Calculated properties

| crystal | symmetry | case | theory | surface energy σ [J/m^2] | observed |
|---|---|---|---|---|---|
| Bi2ZnTi4 | #140 | (100) facet | DFT (r2SCAN) | 1.23 | - |
| Sc5SeS4 | R-3m | (10-17) surface | DFT (r2SCAN) | 0.78 | - |
| strontianite (SrCO3) | Pnma | (201) surface | r²SCAN+rVV10 | 0.73 | - |
| CoTcGe4 | #140 | (110) facet, no spin | DFT (r2SCAN) | 0.86 | - |
| Sn2Ba | #164 | (01-11) facet | DFT (r2SCAN) | 0.48 | - |
| CaAs2 | I4122 | (100) surface | DFT (r2SCAN) | 0.32 | - |
| B2 calcia | - | (221) facet | DFT (r2SCAN) | 0.31 | CaO (Fm-3m): mean surface energy 1.31 J/m² (heat of solution) |
| dipotassium trisulfide | #36 | (001) facet | DFT (r2SCAN) | 0.20 | - |
| half-Heusler SnPtTi | - | (111) facet | DFT (r2SCAN) | 1.64 | - |
| ordered Hf1.5Zr0.5N | #6 | (20-1) facet | DFT (r2SCAN) | 2.06 | - |
| MnSr2TeO6 | #14 | (010) facet | DFT (r2SCAN) | 1.15 | - |
| CoTa2 | #140 | (110) facet, no spin | DFT (r2SCAN) | 3.01 | - |